First-principles data

amorphous In-Ga-Zn oxide (In:Ga:Zn = 5:1:6), In atom (with a share of the trapped electrons; neighbours O at 2.10, 2.32, 2.35, 2.39 and 2.47 Å; nearest metal Zn at 2.72 Å; 2.86 Å from the defect) at interstitial H (charge -1; as a hydroxyl; nearest metals Zn at 2.6 Å, In at 2.7 Å, Ga at 2.8 Å, In at 2.9 Å and In at 2.9 Å); LAK ΔSCF on r2SCAN geometries (remark: not checked against measurements; a learned potential made the glass; it may ionize in a larger cell; metals trap two of the electrons, and in HSE06 such forms are almost never as stable as charge +1; without the cell's charged background, about 0.2 eV higher per unit of positive charge); In 3d core-level shift (CLS) from the mean In binding energy in the pristine film: -0.57 eV
monoclinic HfO2 (space group P21/c), N on O's site next to N on O's site, on the O site with 3 Hf neighbours at a mean 2.08 Å and the O site with 3 Hf neighbours at a mean 2.08 Å, net spin 1 μB at charge +3 and 2 μB at charge +2, in a metastable form at charge +3; r2SCAN (remark: it has rearranged away from the named sites; the spin is unsure; such barriers missed their lab check, and real ones can be far lower); nonradiative electron capture barrier in the Marcus approximation, charge state +3 before capture: 1.04 eV
amorphous Ga₂O₃, O atom (bonded to 3 Ga; 3.66 Å from the defect) at interstitial H (charge -1; as a hydroxyl; nearest metals Ga at 2.5 Å, Ga at 2.5 Å, Ga at 2.7 Å, Ga at 3.2 Å and Ga at 3.2 Å); r2SCAN (remark: such values missed their lab check; a learned potential made the glass; metals trap two of the electrons); ¹⁷O C_Q: 3.87 MHz; electric field gradient asymmetry parameter: 0.58
ordered Mg₀.₇₅Cd₀.₂₅Te (space group P4̄3m, No. 215), point defect Fe_Mg, chemically ordered alloy; DD-RSH-CAM (remark: spin-orbit coupling matters here, and is left out; less sure for a partly filled d or f shell; this method missed its lab check); charge-state transition level (+1/0) referenced to the VBM: 0.29 eV; donor ionization energy (+1/0): 3.07 eV
a-Ta₃₆Al₅₄C₁₀, melt-quench model; r2SCAN on PBEsol geometries (remark: a learned potential made the glass); density of states at the Fermi level: 0.40 states/(eV atom)
amorphous In-Ga-Zn-O (In:Ga:Zn = 1:4:1), O atom (neighbours Ga at 1.89 Å (which has 5 O), Zn at 1.96 Å (4 O), In at 2.07 Å (5 O)), non-defective cell, melt-quench realization 3, spectrum broadened by 1 eV, photon energies calibrated using the experimental ZnO peak; r2SCAN with a full core hole (remark: not checked against measurements; a learned potential made the glass); X-ray absorption cross-section σ at O K-edge peak 1 of 3: 1.07 Mb; O K-edge XAS intensity at the top of peak 2 of 3 (as a cross section): 0.60 Mb; peak absorption cross section σ_peak at the oxygen K edge (3rd peak out of 3): 0.58 Mb
surface reaction IrCl(CO)₃_ads → Ir(CO)₃_ads + Cl_ads on Ir(111) with 3.9 × 10¹⁴ cm⁻² of preadsorbed C₂H₅, slab area 1.03 × 10⁻¹⁴ cm² per cell; harmonic transition-state theory on r2SCAN+rVV10//rev-vdW-DF2 (remark: the same calculation in rev-vdW-DF2 missed its lab check on clean surfaces' barriers; the saddle has no imaginary mode on a rigid slab; may be too fast, as any rise to the separated fragments isn't counted); log10 of the probability of reaction per impinging gas molecule at 300 °C, provided the layer does not block it: 0.0
gas-phase ligand-exchange reaction TiH₃Cl + SiH₄ → TiH₄ + SiH₃Cl; transition-state theory with Eckart tunneling on CCSD(T)//ωB97X-D3(BJ) (remark: not checked against measurements; its basis overbinds saddles with such heavy atoms, so the barrier is probably too low); log10 k at 100 °C (high-pressure limit, k in cm³ molecule⁻¹ s⁻¹): -28.7; log10 k at 200 °C (high-pressure limit, k in cm³ molecule⁻¹ s⁻¹): -24.6; log10 k at 300 °C (high-pressure limit, k in cm³ molecule⁻¹ s⁻¹): -22.0; log10 k at 400 °C (high-pressure limit, k in cm³ molecule⁻¹ s⁻¹): -20.3
the (11-20) surface of wurtzite (P63mc) GaN, with water at a chemical potential of -1.5 eV from a free molecule's energy at 0 K, lowest termination found; r2SCAN+rVV10 (remark: not checked against measurements); water uptake per unit area: 10.5 H2O per nm²
reactant complex of the gas-phase ligand exchange Cu(iPr-amd) + BCl3 → CuCl + BCl2N(C(CH3)(NCH(CH3)2))(CH(CH3)2), singlet; iPr-amd: N,N'-diisopropylacetamidinate; ωB97X-D3(BJ); B–N separation for the bond created by the reaction: 3.30 Å; boron-nitrogen bond order from Mayer analysis for the bond that the reaction forms: 0.06
clean (110) GaP, reaction Sb(CH3)3(g) → Sb(CH3)2* + CH3* (dissociative adsorption; Sb(CH3)2 goes to the P atom and CH3 to the Ga atom) at two bonded surface atoms (bare Ga and bare P), simulation box cross-sectional area: 1.25 nm2; transition-state theory on rev-vdW-DF2//r2SCAN+rVV10 (remark: r2SCAN+rVV10 missed its lab check on barriers; a higher saddle may lie on the way); log10 of the barrier-crossing rate in s⁻¹ per vacant site from the gas phase at 400 °C and 1 Torr: -3.7; log10 of the barrier-crossing rate in s⁻¹ per vacant site from the gas phase at 550 °C and 1 Torr: -2.8; log10 of the barrier-crossing rate in s⁻¹ per vacant site from the gas phase at 700 °C and 1 Torr: -2.1; log_10 k(400 °C) for barrier crossing by the adsorbed reactant (k in s⁻¹): 0.2; log_10 k(550 °C) for barrier crossing by the adsorbed reactant (k in s⁻¹): 2.4; log_10 k(700 °C) for barrier crossing by the adsorbed reactant (k in s⁻¹): 3.9
the gas-phase reaction Fe(OAc)3 → Fe(OAc)2 + OAc; a collision-limit estimate on CCSD(T)//PBE0-D3(BJ) (remark: not checked against measurements; the program warned about an electronic state); log10 k∞ (s⁻¹), upper bound, 200 °C: -15.5; log10 k∞ (s⁻¹), upper bound, 300 °C: -9.4; log10 k∞ (s⁻¹), upper bound, 400 °C: -5.1
adsorbate-free Cu(111), surface Cu atom (bonded to 2 H and 9 Cu; 0.1 Å above the adsorbate-free surface's top heavy atom) beside the adsorbed product of the step SiH2* → SiH* + H* (earlier: SiH4 dissociates at its bond to H, then the fragment gives H to the face), surface coverage 1.14 nm⁻²; r2SCAN ΔSCF on r2SCAN+rVV10 geometries (remark: its lab check passed, but had no case like this; the product may have lower forms); binding energy of the Cu 2p3/2 photoemission line (zero at the Fermi level, calibrated using one measured line): 932.83 eV; Cu 2p3/2 CLS relative to the substrate component: 0.02 eV; initial-state part of BE(Cu 2p3/2) − BE(substrate Cu 2p3/2): 0.05 eV; ΔBE_final(Cu 2p3/2) vs. substrate peak: -0.03 eV
hydroxylated anatase TiO2(001), with 4.7 terminal OH per nm², surface Ti atom (bonded to 6 O; 1.4 Å below the adsorbate-free surface's top heavy atom) beside intact adsorbed Si(nPr)(OMe)3, coverage 0.78 per nm²; r2SCAN on r2SCAN+rVV10 geometries (remark: the real surface's full reconstruction is left out); initial-state Bader charge of Ti (no core hole): 2.33 e; net Bader charge of the core-ionized titanium atom, core-hole charge included: 2.13 e
amorphous In-Ga-Zn-O (In:Ga:Zn = 1:1:4), Ga atom (with a share of the trapped electrons; neighbours O at 1.86, 1.88 and 1.96 Å; nearest metal Zn at 2.46 Å; 1.83 Å from the defect) at an O vacancy holding one H (charge -1; as H on metal; the missing O was bonded to 1 Ga and 2 Zn; nearest metals Zn at 1.4 Å, Ga at 1.8 Å, Zn at 2.0 Å, Zn at 3.4 Å and In at 3.6 Å); r2SCAN ΔSCF (remark: not checked against measurements; a learned potential made the glass; it may ionize in a larger cell; metals trap two of the electrons, and in HSE06 such forms are almost never as stable as charge +1; without the cell's charged background, about 0.2 eV higher per unit of positive charge); Ga 2p core-level shift (CLS) from the mean Ga binding energy in the pristine film: -1.26 eV
a Ga vacancy near the interface of SiO2 on GaN(1-100), 3.4 Å into the GaN from interface 2, at a site bonded to 4 N; HSE06 (remark: one site in one model; the defect moves or rebonds away from this site; a broken-symmetry spin state; this method missed its lab check); U_eff (q = +2): 0.21 eV; U_eff (q = +1): -0.36 eV
m-ZrO₂, Ca_Zr–Hᵢ complex, most stable geometry for each charge state; HSE06 (remark: the pair may not be bound; it may have changed its form; not checked against measurements); strain-induced shift in formation energy under -2% in-plane biaxial strain on (001), q = -3, EF = E_VBM: 519 meV
gaseous InF(OH), name: fluoro(hydroxo)indium; binary-encounter-Bethe (BEB) theory on Hartree-Fock orbitals with an ωB97M-V threshold (remark: this method missed its lab check); peak value of the total electron ionisation cross-section Q_ion: 6.47 Å²
the gas-phase protolysis WO(NH2)2F2 + NH3 → WO(NH2)3F + HF; ωB97X-D3(BJ); ΔrS(298 K, 1 bar): -16.4 J/(mol K); ΣZPE(products) − ΣZPE(reactants): -5.2 kJ/mol
NH2 adsorbed on bare zinc-blende ZnS(110), coverage 0.82 per nm², intact; r2SCAN+rVV10 (remark: this method missed its lab check); E_ads (negative for stable adsorption): -1.20 eV
[Fe(C₅H₇O₂)₂(H₂O)₂]⁺ dissolved in water, octahedral, sextet, ligand bound by 4 carbonyl O; ligand, in any protonation state: acetylacetonate; B3LYP-D4/C-PCM with no outer waters; shortest bond length from Fe to the ligand's carbonyl O: 1.963 Å; longest bond length from Fe to the ligand's carbonyl O: 1.990 Å; shortest Fe–O(water) distance: 2.147 Å; maximum Fe–O(water) bond length: 2.159 Å
2H-MoS₂, point defect Ni_Mo; DD-RSH-CAM (remark: a charge may not be stable; a lower state may be missing; a further charge may be stable; this method missed its lab check); minimum stable charge q_min: -2 e
P adatom overlayer on Rh(100), slab area 1.16 × 10⁻¹⁴ cm² per cell; rev-vdW-DF2; φ (coverage 0.9 nm⁻²): 5.39 eV; average net Bader charge on each adsorbate at 0.9 nm^-2: 0.06 e; φ (coverage 2.6 nm⁻²): 5.42 eV; average net Bader charge on each adsorbate at 2.6 nm^-2: 0.07 e; φ (coverage 5.2 nm⁻²): 5.33 eV; average net Bader charge on each adsorbate at 5.2 nm^-2: 0.10 e
rock salt AlN with C on 2.08% of the anion sites and O on 2.08% of the anion sites, stress-free, Al48CN46O cell; HSE06 on r2SCAN+rVV10 geometries (remark: the same calculation in r2SCAN+rVV10 missed its lab check); energy relative to the wurtzite-type (B4) structure: 286.9 meV per formula unit